Computed values

the SnSiO4 (010) surface [Cmmm] (6.4 Å film) was studied in HSE06@PBE, where its ionization potential equals 8.85 eV.
Within DFT-PBEsol, the neutral Ni(Sn) defect in Ni3Sn [P6_3/mmc] (24-atom cell) (remark: doubtful) is found to have a density of states within about 0.4 eV of the Fermi level of 1.022 states/eV per atom, a spin polarisation near the Fermi level of -11.54 % and a net spin moment of the cell of 1.429 μB.
Within DFT-HSE06, K2TaNbO6 [Fm-3m] is found to have a calculated band gap of 3.17 eV. Experiment gives KTa0.5Nb0.5O3 (alloy) a band gap of 3.6 eV.
A two-dimensional crystal of HfZrO4 (hafnium zirconate) [C2/m] (1 layer) was studied in rev-vdW-DF2, where its electron affinity equals 3.66 eV.
Within DFT-r2SCAN, a (110) film of AlAs (about 14 Å thick, with P for the outermost As) is found to have an ionization potential of 5.62 eV.
Within DFT-PBEsol, the In5GaN6 (10-10) surface [P31m] (5.2 Å film) is found to have an ionization potential of 5.11 eV.
Within PBE+D3(BJ), the neutral C(i) defect in TiVI6 [P-31m] (24-atom cell) is found to have a density of states within about 0.4 eV of the Fermi level of 0.555 states/eV per atom, a spin polarisation near the Fermi level of 58.17 %, a net spin moment of the cell of 6.6 μB and a largest spin moment on one atom of 2.218 μB.
Zn6Se2STe3 [P31m] was studied in Stillinger-Weber (force field), where its shear modulus (Hill average) equals 34.03 GPa, its Young's modulus (Hill average) equals 89.95 GPa, its highest zone-centre vibration of the computed cell equals 407.1 cm⁻¹ and its energy of mixing from Zn2SeTe and Zn2STe in the P3m1 structure equals -1.313 meV/atom.